Calculated properties

Calculations on the reaction RuCpEt(CO)2 → Ru(C5H5)Et(CO)* + CO* (RuCpEt(CO)2 = dicarbonyl(cyclopentadienyl)(ethyl)ruthenium) at a full inhibitor layer of butanethiol (bound by BuSH → C4H9S* + ½ H2; 6.1 per nm²) on bare (111) face of copper (1.48 nm² of surface per supercell) with rev-vdW-DF2//r2SCAN+rVV10 (remark: not checked against measurements; a surface atom is drawn up, over an unknown barrier; from a constrained structure, not a true saddle; its electronic state is in doubt) yield a transition-state energy (relative to the separated reactants) of 3.45 eV, an activation barrier (from the adsorbed state) of 3.80 eV and a shift of the transition-state energy by the inhibitor (inhibited less uninhibited surface, each at its best site) of 3.62 eV.
Calculations on the reaction Hf(NEtMe)4 → Hf(NEtMe)3* + NEtMe* (Hf(NEtMe)4 = tetrakis(ethylmethylamido)hafnium) on bare WC(0001), ending in W (0.88 nm² cell) with RPBE//r2SCAN+rVV10 (remark: r2SCAN+rVV10 missed its lab check on barriers; crowded by its periodic images) yield a transition-state energy (relative to the separated reactants) of 1.34 eV.
Calculations on the reaction O-[C8H11O2Si]* + MoO2Cl2 → O-MoOCl2(O[C8H11O2Si])* at a full inhibitor layer of trimethoxy(phenyl)silane (bound by SiPh(OMe)3 + H* → SiC8H11O2* + CH4O; 1.8 per nm²) on amorphous Al2O3 with 7.2 OH per nm² (1.11 nm² cell) with HSE06-D3(BJ)//r2SCAN+rVV10 (remark: not checked against measurements; a higher saddle may lie on the way; an unconfirmed saddle; one patch of a glass that a learned potential made; the slab has a lower form) yield a transition-state energy (relative to the separated reactants) of -0.58 eV and an activation barrier (from the adsorbed state) of 0.34 eV.
With r2SCAN+rVV10, we obtain for the reaction Ru(CO)3(dmbd·H)* + H2 → RuH(CO)3* + dmbd·H2 on TiN(111), with a full layer of O in the places of the next N, and H on one O in three, carrying the product of O-H* + Ru(dmbd)(CO)3 → O-Ru(CO)3(dmbd·H)* (0.93 nm² of surface per supercell) (remark: not checked against measurements; a higher saddle may lie on the way; the reference surface relaxed to a lower form) a transition-state energy (relative to the separated reactants) of 0.75 eV.
With rev-vdW-DF2//r2SCAN+rVV10, we obtain for the reaction O-H* + Ru(EtCp)2 → O-Ru(EtCp)* + EtCpH (Ru(EtCp)2 = bis(ethylcyclopentadienyl)ruthenium) at a full inhibitor layer of 3-hexyne (bound by hexyne + H* → C6H11*; 2.7 per nm²) on native oxide of molybdenum, modeled as amorphous MoO3 with 4.1 OH per nm² (1.46 nm² of surface per supercell) (remark: not checked against measurements; a higher saddle may lie on the way; a lower path may exist; from a constrained structure, not a true saddle; one patch of a glass that a learned potential made) a transition-state energy (relative to the separated reactants) of 2.00 eV, an activation barrier (from the adsorbed state) of 2.59 eV and a shift of the transition-state energy by the inhibitor (inhibited less uninhibited surface, each at its best site) of 1.98 eV.
Calculations on the reaction O-H* + HfCpCl3 → O-Hf(C5H5)Cl2* + HCl (HfCpCl3 = trichloro(cyclopentadienyl)hafnium) at a full inhibitor layer of acetylacetone (enol) (bound by Hacac + OH* → C5H7O2* + H2O; 3.3 per nm²) on amorphous HfO2 with 6.7 OH/nm² (1.19 nm² of surface per supercell) with ωB97M-V//r2SCAN+rVV10 (remark: not checked against measurements; a surface atom is drawn up, over an unknown barrier; an unconfirmed saddle; one patch of a glass that a learned potential made) yield a transition-state energy (relative to the separated reactants) of 1.68 eV and a shift of the transition-state energy by the inhibitor (inhibited less uninhibited surface, each at its best site) of 2.85 eV.
With rev-vdW-DF2//r2SCAN+rVV10, we obtain for the reaction [C4H9S]* + HfCl4 → Cl* + [C4H9S]HfCl3 at a full inhibitor layer of butanethiol (bound by BuSH → C4H9S* + ½ H2; 6.1 per nm²) on bare (110) face of tungsten (1.48 nm² of surface per supercell) (remark: not checked against measurements; the top may be a constrained point on the way into the layer) a transition-state energy (relative to the separated reactants) of 3.95 eV.
Calculations on the reaction RuO4 → RuO3* + O* at a full inhibitor layer of butanoic acid (bound by nPrCOOH → C4H7O2* + ½ H2; 6.3 per nm²) on bare (0001) face of ruthenium (1.57 nm² of surface per supercell) with r2SCAN+rVV10 (remark: not checked against measurements; from a constrained structure, not a true saddle; the inhibitors move aside, over an unknown barrier; the top may be a constrained point on the way into the layer) yield a transition-state energy (relative to the separated reactants) of 1.70 eV and a shift of the transition-state energy by the inhibitor (inhibited less uninhibited surface, each at its best site) of 6.97 eV.